wurtzite AlN (P63mc), Al on N's site, net spin 2 μB at charge 0 and 1 μB at charge -1 by HISS -> offset ΔQ of the potential energy curve minima for charge states 0 and -1 1.44 amu^½ Å, ΔR_max between charge states 0 and -1 0.11 Å
amorphous In-Zn-O with In:Zn = 1:5, Zn atom (bonded to 4 O at 1.90 to 2.10 Å), pristine, quenched model 6 by HSE06 on r²SCAN geometries (remark: such values missed their lab check; a learned potential made the glass) -> C_Q (e²qQ/h) of ⁶⁷Zn -25.3 MHz
prereaction complex for gas-phase formation of GaF3 and C2H6 from Ga(C2H5)F2 and HF by protonolysis, multiplicity: singlet by PBE0-D3(BJ)//ωB97X-D3(BJ) (remark: not checked against measurements) -> relative enthalpy at 298 K (vs. separated reactants) -45.2 kJ/mol
zero-bias junction of FE Hf0.5Zr0.5O2(001) (Pca2_1) with Ti-terminated TiN(111) on both sides, 8 cation planes thick, ordered alloy, rock-salt TiN strained to fit the film, single domain, polarization counted from cubic fluorite, with Al in place of all the outermost cations and 1/2 O removed for each outermost cation at its top interface, polarized toward the top interface by PBEsol on r²SCAN+rVV10 geometries (remark: the same calculation in HSE06 missed its lab check; an interface reacted) -> electron barrier height for polarization directed away from the interface 0.73 eV, n-type Schottky barrier with polarisation pointing towards the interface 0.48 eV, p-type Schottky barrier with polarisation pointing away from the interface 3.29 eV, hole barrier height for polarization directed toward the interface 3.55 eV
the fourth transition state in the aqueous cleavage of the Si-N bond of Si(NH2)2F-NHSiH3 (a cluster model of silicon nitride) by HF2⁻, 6 further explicit waters, etchant at 1 mol/L, associative path; at this point: 2 H transfers by B3LYP-D4/C-PCM -> d(Si–N) for the bond to the leaving group 1.945 Å, absolute value of the imaginary frequency 974 cm-1
amorphous In-Ga oxide (In:Ga = 1:1), O atom (bonded to 2 In and 2 Ga; to 1 In and 2 Ga without the defect; 3.18 Å from the defect) at an O vacancy (charge 0; the missing O was bonded to 3 In and 1 Ga; nearest metals Ga at 1.6 Å, In at 2.1 Å, In at 2.6 Å, In at 2.6 Å and Ga at 3.6 Å) by r2SCAN meta-GGA (remark: not checked against measurements; a learned potential made the glass; with the core hole its sign may differ) -> initial-state O 1s core-level binding energy shift relative to the O average in the defect-free film 0.53 eV, O 1s BE shift (initial state only, same atom, defective minus pristine) -0.12 eV
rhodium aluminide (Pm-3m), Bi diffusing by the vacancy mechanism, replacing aluminum, with an aluminum-site vacancy as its partner by optB86b-vdW on r²SCAN geometries (remark: the same calculation in r2SCAN missed its lab check; an upper bound) -> activation energy of diffusion at a fixed vacancy concentration 1.27 eV
zinc blende AlN with Be on 16.7% of the cation sites and Si on 16.7% of the cation sites, stress-free, one quasi-random Al32Be8Si8N48 cell by r²SCAN+rVV10 -> average Bader charge per Al atom 2.49 e, average Bader charge per Si atom 3.15 e, average Bader charge per Be atom 1.73 e, average Bader charge per N atom -2.48 e
reaction Ir(CH2CHCHCH2)(Cp)* → Ir(cyclo[CCHCHCHCH])(CH2CHCHCH2)* + H* on Ir(111) precovered with 5.6 NH per nm², slab cell with a surface area of 1.61 nm² by rev-vdW-DF2 (remark: this method missed its lab check on clean surfaces' barriers; the layer rearranges into a lower form than its reference; the layer has a lower arrangement that the search missed; counts from the reactant's rearranged layer; the top may be too high, as its layer is in a higher form than the reactant's; the search may have missed a lower arrangement of the layer) -> activation energy from the adsorbed reactant 0.66 eV
amorphous Ga-Zn oxide (Ga:Zn = 2:1), Ga atom (bonded to 5 O; to 4 O without the defect; 2.49 Å from the defect) at interstitial H (charge -1; as a hydroxyl; nearest metals Ga at 2.5 Å, Zn at 2.6 Å, Ga at 2.7 Å, Zn at 2.7 Å and Zn at 2.9 Å) by LAK on r²SCAN geometries (remark: such values missed their lab check; a learned potential made the glass; metals trap two of the electrons; includes a lasting rearrangement of the glass) -> ⁷¹Ga quadrupolar coupling constant C_Q -17.0 MHz
Ga2O3 in the amorphous state, O atom (neighbours Ga at 1.76 Å (which has 4 O), Ga at 1.83 Å (5 O)), quenched sample no. 5, free of defects, convolved with a 1 eV broadening function, energies calibrated on the observed peak of ZnO by r²SCAN with a full core hole (remark: not checked against measurements; a learned potential made the glass) -> O K-edge σ_abs at peak 1 of 5 0.91 Mb, absolute height of the 2nd of 5 peaks in the oxygen K-edge absorption spectrum 0.71 Mb, σ_abs at the 3rd of 5 O K-edge peaks 0.48 Mb, peak absorption cross section σ_peak at the oxygen K edge (4th peak out of 5) 0.41 Mb, peak absorption cross section σ_peak at the oxygen K edge (5th peak out of 5) 0.40 Mb
single H atom adsorbed on clean MgO(100) by r²SCAN+rVV10 -> closest O separation at the energetically most favourable adsorption site 1.01 Å, height h at the preferred adsorption site, above the top atom of the clean surface 1.14 Å, Bader charge at the most stable site 0.20 e, abs(μ_spin) on the adatom (Hirshfeld, lowest site) 0.19 μB
In-Ga-Zn oxide (amorphous, 3:2:1 metal atomic ratio), Ga atom (bonded to 4 O; to 5 O without the defect; 3.50 Å from the defect) at an O vacancy holding two H (charge 0; as two H on metals; the missing O was bonded to 2 In and 2 Ga; nearest metals Ga at 1.6 Å, Ga at 1.9 Å, In at 2.9 Å, In at 3.4 Å and In at 3.5 Å) by r2SCAN meta-GGA (remark: such values missed their lab check; a learned potential made the glass; includes a lasting rearrangement of the glass) -> ⁷¹Ga quadrupolar coupling constant C_Q 24.3 MHz, EFG tensor asymmetry 0.29
In-Ga-Zn oxide (amorphous, 1:4:1 metal atomic ratio), O atom (bonded to 2 Ga and 1 Zn; 3.65 Å from the defect) at an O vacancy holding two H (charge +2; as one H on metal and a hydroxyl; the missing O was bonded to 1 In, 1 Ga and 1 Zn; nearest metals Ga at 2.1 Å, Zn at 2.2 Å, In at 2.7 Å, Ga at 2.8 Å and Zn at 3.1 Å) by r2SCAN meta-GGA (remark: such values missed their lab check; a learned potential made the glass) -> ¹⁷O quadrupolar coupling constant C_Q 5.39 MHz, EFG tensor asymmetry 0.41
zinc-blende GaP (F-43m), Pd on Ga's site, net spin 2 μB at charge -1 and 1 μB at charge -2 by HSE06 hybrid DFT (remark: the spin is unsure; from an extrapolated curve; such barriers missed their lab check, and real ones can be far lower) -> ΔE_b for electron capture, q = -1 (classical, from potential energy curves along the configuration coordinate) 0.70 eV, height of the crossing point above the initial-state minimum in the configuration coordinate diagram, hole capture at q = -2 2.11 eV
single Cu adatom on the Ta_0.75Ni_0.25 top layer of Ta(110) by transition-state theory on RPBE with PBEsol's prefactor (remark: not checked against measurements; the added element's arrangement is assumed; the prefactor is assumed, and may be tenfold off) -> adatom-surface atom exchange rate per path at 25 °C 0.36 s⁻¹, adatom-surface atom exchange rate per path at 100 °C 140 s⁻¹, adatom-surface atom exchange rate per path at 250 °C 120000 s⁻¹, adatom-surface atom exchange rate per path at 400 °C 5.3e+06 s⁻¹
diffusion of the pair of substitutional P and a vacancy on Si sites along the (112)[1-10] symmetric tilt grain boundary in C11b MoSi2 by RPBE (remark: not checked against measurements) -> ΔE_seg (reference: same defect in bulk MoSi2, negative = segregation favored) -1.83 eV
HBr/Ge(100) at a coverage of 0.8 HBr per nm² (starting from the clean p(2×2) buckled-dimer surface), recoil ejection of GeBr from the surface, 1.28 nm² cell, 0 K, initial velocity along the outward normal given to the whole GeBr unit, which is anchored by 3 Ge-Ge bonds and whose Ge sits 2.23 Å below the top atom by r²SCAN+rVV10 on r²SCAN geometries (remark: the same calculation in r2SCAN missed its lab check on differences between elements' cohesive energies) -> neutral GeBr removal energy at frozen geometry 5.26 eV
RuHF4 + H2 → RuH2F3 + HF (gas-phase protonolysis) by ωB97X-D3(BJ) (remark: a species has a lower, rearranged form; a species is a high-lying doublet, not what would really form) -> ΔS of reaction at 1 bar and 298 K 32.1 J/(mol K), vibrational zero-point term in Δ_rH 13.9 kJ/mol
amorphous Si2N2O with NH2, OH and NH surface densities of 1.7, 3.4 and 3.4 nm⁻², respectively, etch step (*N)(*O)2Si(OH) + H2O(g) + H2O(g) → (*O)2Si(OH)2 + *NH + H2O(g) (H2O breaking the Si-N back bond, with a second H2O as the proton's relay), initial coordination shell of the reacting Si: 3 O at 1.62, 1.63 and 1.63 Å plus 1 N at 1.71 Å, scissile bond 1.71 Å, supercell area 1.18 nm² by r²SCAN+rVV10 (remark: one patch of a glass that a learned potential made; one site of one small amorphous model; the surface is metastable, as it has a lower form) -> TS imag. freq. (lower limit) 513 cm-1
hexagonal La2O3 (P-3m1), F on O's site next to a vacancy of O, charge -2, spin 3/2, on the O site with 6 La at a mean 2.73 Å and the O site with 4 La at a mean 2.39 Å, about Cs symmetry, nucleus: O with 4 La at 2.30 to 2.43 Å, 2.43 Å from the atom with the most spin, mean of 2 alike by HSE06 hybrid DFT (remark: the ground state is unsure) -> smallest-magnitude principal value of the ¹⁷O hyperfine tensor 0.96 MHz, ¹⁷O principal hyperfine coupling constant (middle by magnitude) -1.37 MHz, ¹⁷O HFC principal value A_ii (greatest in magnitude) -2.92 MHz, core correction A_1c to the ¹⁷O Fermi-contact hyperfine coupling 1.42 MHz
In2O3 in the amorphous state, In atom (bonded to 6 O; 3.21 Å from the defect) at an O vacancy holding two H (charge 0; as two H on metals; the missing O was bonded to 3 In; nearest metals In at 2.2 Å, In at 2.3 Å, In at 2.4 Å, In at 3.2 Å and In at 3.2 Å) by HSE06 on r²SCAN geometries (remark: such values missed their lab check, which had only other elements; a learned potential made the glass) -> ¹¹⁵In C_Q 123 MHz
Al2SbAs (P-4m2), Y on Al's site, an ordered alloy by HSE06 hybrid DFT -> only stable charge state q 0.00 e
silicon-I, Sn_{Si}-Te_{Si}, charge +1, spin 1/2, about C3v symmetry, nucleus: Si with 4 Si at 2.35 to 2.36 Å, 4.49 Å from the atom with the most spin, mean of 3 alike by HSE06 hybrid DFT (remark: probably depends on the cell's size; the isotropic part lacks core polarization) -> smallest-magnitude principal value of the ²⁹Si hyperfine tensor -13.2 MHz, middle principal silicon-29 HFC value by magnitude -13.3 MHz, largest-magnitude principal component of A(²⁹Si) -13.6 MHz